LDA predicts that Ca3SnBr8 (P3m1, #156) has a hole effective mass (harmonic mean over directions) of 2.661 mₑ. PBEsol predicts that zinc-blende SiSn has a volume per atom of 26.9 Å3/atom. PET-OMAD-S (machine-learned potential) predicts that SrHfSb2Te2 (P4mm) (remark: without LO-TO splitting) has a maximum zone-center phonon frequency (no LO-TO splitting) of 151 cm-1. HSE06 gives Pb2TiSnO6 (P4/mmm, #123) a theoretical min. direct gap of 3.016 eV. LDA gives MnPd3 (Pm-3m, #221) an electronic DOS in a window of about ±0.2 eV centered on the Fermi energy of 1.075 states/eV per atom, an average Fermi velocity of 3.016 10⁵ m/s, a degree of spin polarisation around E_F of 13.49 % and a highest spin moment of any atom of 3.653 μ_B. When MnPd3 (phase not stated) is measured, the ordered moment is 4 μB (for Mn, neutron diffraction). PBE+D3(BJ) predicts that CuGaSeTe (P-6m2, #187) (remark: without LO-TO splitting) has a maximum zone-center phonon frequency (no LO-TO splitting) of 276 cm-1. rev-vdW-DF2 gives Hf2TiTe6 (P-3m1, #164) an electronic DOS in a window of about ±0.2 eV centered on the Fermi energy of 0.391 states/eV per atom. PBEsol gives calcite CaCO3 (R-3c) (at 4 GPa) a ΔV/V_0 of -4.588 %. GW (G₀W₀@LDA) gives zinc-blende SiGe a theoretical bandgap of 0.98 eV. In experiments on Si0.5Ge0.5 (alloy, amorphous), the optical gap is 1.45 eV (film, hydrogenated a-Si,Ge:H, about 50 at.% Ge, glow discharge, Tauc plot). PET-OMAD-S (machine-learned potential) gives Mg2Ge2N3Cl3 (R3, #146) a Hill-averaged shear modulus G_H of 32.57 GPa, a Young's modulus (Voigt–Reuss–Hill average) of 85.83 GPa, an elastic stiffness constant C11 of 214.7 GPa, an elastic stiffness constant C12 of 79.32 GPa, an elastic stiffness constant C13 of 33.14 GPa and an elastic stiffness constant C33 of 82.63 GPa. PBEsol predicts that AlZrCN (P4/mmm, #123) (biaxial ε_∥ = -1.5%, (001) plane) has an out-of-plane strain normal to (001) of 1.104 %. PBEsol gives Ba2BiNbO6 (P4/mmm, #123) a heat of formation of -2.41 eV atom⁻¹.